First-principles data

ReV$_{3}$ in Fm$\bar{3}$m, #225
functional: Meep, on r2SCAN
wire-grid extinction ratio at 248 nm: 32.0 dB
wire-grid transmittance at 248 nm: 59 %

AlIrU in P$\bar{6}$2m, #189
functional: DFT (r2SCAN)
volume: 19.0 Å³/atom